LDA on PBEsol geometries run on amorphous W2N, melt-quenched (remark: a learned potential made the glass) finished: DOS at EF = 0.50 states/(eV atom), energy above the I41/amd crystal = 0.211 eV/atom
RPBE on rescaled r2SCAN geometries run on NiSi [Pnma], free-standing 1.17 nm thick (010) film, 7 atomic layers, with 3.5 F atoms/nm² adsorbed in an ordered layer on the top face finished: density of states at the Fermi energy per conductor atom = 0.339 states/(eV atom)
PBEsol on rescaled r2SCAN geometries run on Ta [Im-3m], free-standing 1.4 nm thick (110) film, 6 atomic layers finished: DOS at EF = 1.27 states/(eV atom)
PBEsol on rescaled r2SCAN geometries run on copper (Cu) [Fm-3m], free-standing [110] NW (diameter 0.48 nm), 4 atoms/cell finished: DOS at EF = 0.278 states/(eV atom)